First-principles data

r²SCAN predicts that AgPt₅Ge in #123 has a N(EF) including spin-orbit coupling of 0.63 per eV per atom.
r²SCAN predicts that Ti₄Sb₃ in #220 has a N(EF) including spin-orbit coupling of 0.91 per eV per atom.